Calculated properties

We ran r²SCAN+SOC on a (100) slab of GaIrZr4 in I422, no. 97 (9.9 Å film) and found that its workfunction is 3.23 eV.
We ran DFT (LDA) on a (10-10) slab of Al3AgSc3Ge2 in P-62m, no. 189 (17.5 Å film) and found that its workfunction is 3.40 eV.
We ran DFT (LDA) on a (100) slab of In2Cu2Sb in C2/m, no. 12 (12.9 Å film) and found that its workfunction is 4.30 eV.
We ran rev-vdW-DF2 on a (10-10) slab of Al3Pd4Zr in R-3m, no. 166 (6.3 Å film) and found that its workfunction is 4.07 eV.